Simulation summary

Crystal	Symmetry	Case	Method	E_strained − E_unstrained [meV per atom]	Longitudinal stress in uniaxial tension (+) or compression (−) [GPa]
Lu2Si2O7	Fd-3m, No. 227	under uniaxial strain of +1% in the [110] direction	DFT (PBEsol)	0.990	3.376